First-principles data

| crystal | space group | system | functional | result |
|---|---|---|---|---|
| KNa2VSe4(100) | #121 | 11.2 Å thick | DFT-PBEsol | computed energy gap 0.9 eV |
| TiCoAs | Pnma | - | HSEsol | DOS near E_F (about ±0.4 eV) 0.252 states/eV per atom |
| Hf6Zr2C4N | C2/m | - | DFT (r2SCAN) | ΔE_mix vs. R-3m Hf8C4N and R-3m Zr8C4N -0.898 meV atom⁻¹ |
| LiCoPO4 | #15 | neutral P antisite on the Li site, 42 atoms per supercell | DFT (r2SCAN) | mean outward displacement of first-shell atoms from the defect site 0.143 Å; largest atomic shift in the host crystal 0.256 Å |